Simulation summary

[r²SCAN+rVV10] triclinic C12H8N2NaO8P (No. 2): nearest neighbours (C–H) = 1.08 Å, nearest neighbours (O–N) = 1.23 Å, nearest neighbours (C–O) = 1.35 Å, nearest neighbours (C–C) = 1.38 Å, nearest neighbours (P–O) = 1.48 Å, nearest neighbours (Na–O) = 2.22 Å
[DFT-r2SCAN] monoclinic La2W2Si2C (No. 12): nearest neighbours (W–C) = 2.04 Å, nearest neighbours (W–Si) = 2.57 Å, nearest neighbours (La–C) = 2.76 Å
[DFT-r2SCAN] monoclinic FePt4 (No. 5): nearest neighbours (Fe–Pt) = 2.67 Å
[DFT-r2SCAN] monoclinic NaSc(HPO4)2 (No. 9): nearest neighbours (H–O) = 0.97 Å, nearest neighbours (P–O) = 1.51 Å, nearest neighbours (Sc–O) = 2.00 Å, nearest neighbours (Na–O) = 2.33 Å
[DFT-r2SCAN] orthorhombic La2Ag2Si3 (No. 63): nearest neighbours (Si–Si) = 2.37 Å, nearest neighbours (Ag–Si) = 2.61 Å, nearest neighbours (La–Ag) = 3.17 Å, nearest neighbours (La–Si) = 3.18 Å
[r²SCAN+rVV10] orthorhombic Ba2SiAsP (No. 59): nearest neighbours (Si–As) = 2.33 Å, nearest neighbours (Si–P) = 2.38 Å, nearest neighbours (Ba–P) = 3.22 Å
[r²SCAN+U] tetragonal BiCoSbO6 (No. 102): nearest neighbours (Sb–O) = 1.99 Å, nearest neighbours (Co–O) = 2.06 Å, nearest neighbours (Bi–O) = 2.10 Å
[DFT-r2SCAN] La2ScMg (P4/mmm): nearest neighbours (La–Mg) = 3.43 Å, nearest neighbours (La–Sc) = 3.43 Å
[DFT-r2SCAN] monoclinic Na4Pu3WN8 (No. 12): nearest neighbours (W–N) = 2.08 Å, nearest neighbours (Pu–N) = 2.10 Å, nearest neighbours (Na–N) = 2.54 Å
[DFT-r2SCAN] tetragonal Rh4Ir (No. 87): nearest neighbours (Rh–Rh) = 2.68 Å, nearest neighbours (Rh–Ir) = 2.69 Å
[r²SCAN+U+rVV10] rhombohedral Tl2MoI6 (No. 148): nearest neighbours (Mo–I) = 2.82 Å, nearest neighbours (Tl–I) = 3.34 Å
[DFT-r2SCAN] cubic Ni2ZnAl (No. 225): nearest neighbours (Ni–Al) = 2.47 Å, nearest neighbours (Ni–Zn) = 2.47 Å
[r²SCAN+U] orthorhombic CsFeO4 (No. 62): nearest neighbours (Fe–O) = 1.60 Å, nearest neighbours (Cs–O) = 3.08 Å
[DFT-r2SCAN] tetragonal ZrNiRhGa (No. 119): nearest neighbours (Ni–Ga) = 2.72 Å, nearest neighbours (Zr–Ni) = 2.72 Å, nearest neighbours (Zr–Rh) = 2.72 Å
[DFT-r2SCAN] tetragonal SrMg2IrZn (No. 123): nearest neighbours (Ir–Zn) = 2.47 Å, nearest neighbours (Mg–Ir) = 2.49 Å, nearest neighbours (Sr–Mg) = 3.50 Å
[r²SCAN+rVV10] monoclinic TlBaPS4 (No. 11): nearest neighbours (P–S) = 2.02 Å, nearest neighbours (Ba–S) = 3.12 Å, nearest neighbours (Tl–S) = 3.21 Å
[r²SCAN+U] monoclinic Na4CoPd3O8 (No. 12): nearest neighbours (Co–O) = 1.90 Å, nearest neighbours (Pd–O) = 2.01 Å, nearest neighbours (Na–O) = 2.26 Å
[DFT-r2SCAN] rhombohedral V3Ru4Si (No. 166): nearest neighbours (Ru–Si) = 2.50 Å, nearest neighbours (V–Ru) = 2.52 Å
[DFT-r2SCAN] monoclinic Y8Zn2Ga (No. 12): nearest neighbours (Y–Zn) = 2.84 Å, nearest neighbours (Y–Ga) = 3.05 Å
[DFT-r2SCAN] trigonal K3InNp2O9 (No. 164): nearest neighbours (Np–O) = 2.01 Å, nearest neighbours (In–O) = 2.17 Å, nearest neighbours (K–O) = 2.94 Å
[DFT-r2SCAN] monoclinic BaInTaO5 (No. 15): nearest neighbours (Ta–O) = 1.98 Å, nearest neighbours (In–O) = 2.04 Å, nearest neighbours (Ba–O) = 2.70 Å
[r²SCAN+U] CdCo2F6 (P-31m): nearest neighbours (Co–F) = 2.04 Å, nearest neighbours (Cd–F) = 2.24 Å
[r²SCAN+rVV10] tetragonal Na2InAlTe4 (No. 82): nearest neighbours (Al–Te) = 2.61 Å, nearest neighbours (In–Te) = 2.79 Å, nearest neighbours (Na–Te) = 3.07 Å
[r²SCAN+rVV10] hexagonal Rb6NbP4 (No. 186): nearest neighbours (Nb–P) = 2.39 Å, nearest neighbours (Rb–P) = 3.39 Å